{"compound": "La2O3(0001) (hexagonal, hydroxylated, 10.0 OH/nm²)", "system": "reaction Ru(tmm)(CO)3 → RuC7H6O3* (in which the surface's O-H bond parts; Ru(tmm)(CO)3 = tricarbonyl(trimethylenemethane)ruthenium) at a full inhibitor layer of aniline (bound by aniline + OH* → C6H6N* + H2O; 3.3 per nm²), supercell area of 1.20 nm²", "method": "r2SCAN+rVV10", "remark": "the inhibitors move aside, over an unknown barrier; the slab has a lower form; the surface has many forms, and lower ones may exist", "reacting C-O distance at the transition state [Å]": 1.76, "reacting O-H distance at the transition state [Å]": 0.99}